PBEsol predicts that the neutral Vac$_{\mathrm{Nb}}$ defect (site 2 of 2) in sodium lithium niobium oxide NaLiNb$_{2}$O$_{6}$ (space group R3) (supercell size: 40 atoms, reference: pure elements) has an energy of formation of 16.27 eV.

PET-OMAD-S (machine-learned potential) predicts that a neutral Si vacancy (10-fold site) in HfTiSi4 (space group F222) (36-atom cell, from the pure elements) has an energy of formation of 2.39 eV.

PBE predicts that the neutral Vac$_{\mathrm{O}}$ defect (site 3 of 5) in O$_{7}$Sc$_{2}$SiTi (space group Cm) (supercell size: 33 atoms, reference: pure elements) has an energy of formation of 5.42 eV.

PET-OMat-S (machine-learned potential) predicts that the neutral As$_{\mathrm{Ga}}$ defect (site 3 of 5) in indium gallium arsenide In$_{2}$Ga$_{5}$As$_{7}$ (space group P1) (supercell size: 28 atoms, reference: pure elements) has an energy of formation of 1.70 eV.

r²SCAN gives the neutral Zn$_{\mathrm{Sn}}$ defect in zinc tin diphosphide (space group P$\bar{4}$m2) (supercell size: 32 atoms, reference: pure elements) an energy of formation of 1.16 eV.

PET-OMat-S (machine-learned potential) gives the neutral Vac$_{\mathrm{N}}$ defect (site 1 of 6) in indium gallium nitride InGa$_{5}$N$_{6}$ (space group P3m1) (supercell size: 36 atoms, reference: pure elements) an energy of formation of 2.44 eV.

MACE-MPA-0 (machine-learned potential) predicts that the neutral Vac$_{\mathrm{Al}}$ defect in Al$_{2}$AsO$_{8}$P (space group I$\bar{4}$) (supercell size: 24 atoms, reference: pure elements) has an energy of formation of 13.50 eV.

r²SCAN predicts that the neutral As$_{\mathrm{Ga}}$ defect in AsGaInN (space group R3m) (supercell size: 28 atoms, reference: pure elements) (remark: doubtful: it includes the strain energy of another functional's geometry) has an energy of formation of 2.37 eV.

r²SCAN predicts that the neutral In$_{\mathrm{Al}}$ defect (site 3 of 5) in Al$_{5}$As$_{5}$InP (space group Cm) (supercell size: 36 atoms, reference: pure elements) has an energy of formation of 0.57 eV.

optB86b-vdW predicts that the neutral H$_{\mathrm{i}}$ defect in tetragonal zirconium(II) hydride (H-rich environment, 24 atoms per supercell) (remark: doubtful: it includes the strain energy of another functional's geometry) has an energy of formation of 0.40 eV.

PBEsol predicts that a neutral Mo vacancy in MoAl5 (space group P6322) (48-atom cell, Al-rich) has an energy of formation of 1.65 eV.

WC gives a neutral Li interstitial in K2BrCl (space group P4/mmm) (32-atom cell, from the pure elements) (remark: doubtful) an energy of formation of 1.69 eV.

LDA predicts that a neutral C vacancy (site 3 of 4) in GeSi4C4Sn (space group P3m1) (30-atom cell, from the pure elements) (remark: doubtful: it includes the strain energy of another functional's geometry) has an energy of formation of 2.49 eV.

WC gives a neutral vanadium antisite on the niobium site in vanadium tantalum niobium carbide VTaNbC$_{3}$ (space group P3m1) (supercell size: 24 atoms, reference: pure elements) (remark: doubtful: it includes the strain energy of another functional's geometry) an energy of formation of 0.46 eV.

revPBE predicts that the neutral Vac$_{\mathrm{O}}$ defect (next to 1 Sb and 2 Zn) in schafarzikite-type zinc antimonite (supercell size: 28 atoms, reference: pure elements) (remark: doubtful: it includes the strain energy of another functional's geometry) has an energy of formation of 3.10 eV.

SevenNet-0+D3(BJ) (machine-learned potential) gives the neutral Hf$_{\mathrm{Ge}}$ defect (site 1 of 2) in Ge$_{2}$HfO$_{8}$Zr (space group I$\bar{4}$) (supercell size: 24 atoms, reference: pure elements) an energy of formation of -4.90 eV.

PBEsol gives a neutral Al-on-In antisite (site 3 of 3) in In3GaAl2N6 (space group P3m1) (36-atom cell, from the pure elements) an energy of formation of -3.32 eV.

PBEsol gives the neutral Vac$_{\mathrm{Ti}}$ defect (site 2 of 3) in C$_{2}$N$_{3}$Ti$_{5}$ (space group R$\bar{3}$m) (supercell size: 40 atoms, reference: pure elements) an energy of formation of 4.48 eV.

SevenNet-l3i5+D3(BJ) (machine-learned potential) gives the neutral Vac$_{\mathrm{Mo}}$ defect in tungsten molybdenum selenide WMoSe$_{4}$ (space group P$\bar{6}$m2) (supercell size: 24 atoms, reference: pure elements) an energy of formation of 3.66 eV.

r²SCAN gives the neutral Ga$_{\mathrm{In}}$ defect (site 1 of 3) in indium gallium oxide In$_{3}$GaO$_{6}$ (space group R3) (supercell size: 40 atoms, reference: pure elements) (remark: doubtful: it includes the strain energy of another functional's geometry) an energy of formation of -0.11 eV.

PBE+D3 gives the neutral Vac$_{\mathrm{Se}}$ defect (site 2 of 3) in In$_{4}$SSe$_{3}$ (space group P3m1) (supercell size: 32 atoms, reference: pure elements) (remark: doubtful: it includes the strain energy of another functional's geometry) an energy of formation of 2.23 eV.

PBEsol gives the neutral Vac$_{\mathrm{P}}$ defect in chalcopyrite zinc germanium diphosphide (space group I$\bar{4}$2d) (supercell size: 32 atoms, reference: pure elements) an energy of formation of 2.10 eV.

PBEsol gives the neutral Vac$_{\mathrm{Si}}$ defect (site 6 of 9) in CSi$_{9}$ (space group R3m) (C-rich environment, 40 atoms per supercell) an energy of formation of 2.77 eV.

PBE gives the neutral Vac$_{\mathrm{N}}$ defect (next to 3 Al and 3 Y) in yttrium scandium aluminum nitride YScAlN$_{3}$ (space group P3m1) (supercell size: 24 atoms, reference: pure elements) an energy of formation of 3.07 eV.

rVV10 predicts that a neutral W vacancy in NbWSe4 (space group P-6m2) (24-atom cell, from the pure elements) has an energy of formation of 3.92 eV.

PET-OMAD-S (machine-learned potential) gives a neutral Re vacancy in WReO6 (space group P4/mmm) (32-atom cell, from the pure elements) an energy of formation of 12.73 eV.

PBE+D3(BJ) gives the neutral W$_{\mathrm{Mo}}$ defect (site 2 of 3) in Mo$_{3}$S$_{6}$Se$_{2}$W (space group P3m1) (supercell size: 36 atoms, reference: pure elements) an energy of formation of 0.26 eV.

WC predicts that the neutral Vac$_{\mathrm{Ge}}$ defect (site 6 of 8) in Ge$_{4}$Si$_{3}$Sn (space group Cm) (supercell size: 48 atoms, reference: pure elements) (remark: doubtful: it includes the strain energy of another functional's geometry) has an energy of formation of 2.67 eV.

PBEsol predicts that the neutral Li$_{\mathrm{Ag}}$ defect (next to 1 Bi, 3 In and 10 Li) in Li-Ag-In-Bi compound Li$_{4}$Ag$_{2}$InBi (space group R3m) (supercell size: 32 atoms, reference: pure elements) has an energy of formation of 0.04 eV.

r2SCAN+rVV10 predicts that the neutral Vac$_{\mathrm{S}}$ defect in Cu$_{2}$S$_{2}$Se$_{2}$SnZn (space group Fmm2) (supercell size: 32 atoms, reference: pure elements) (remark: doubtful: it includes the strain energy of another functional's geometry) has an energy of formation of 2.38 eV.

LAK gives a neutral O vacancy (site 3 of 4) in TaNbO5 (space group P21/m) (28-atom cell, from the pure elements) (remark: doubtful: it includes the strain energy of another functional's geometry) an energy of formation of 6.16 eV.

AM05 predicts that the neutral Vac$_{\mathrm{O}}$ defect (site 4 of 8) in silicon(IV) oxide (space group P1) (Si-rich environment, 24 atoms per supercell) (remark: doubtful: it includes the strain energy of another functional's geometry) has an energy of formation of 1.48 eV.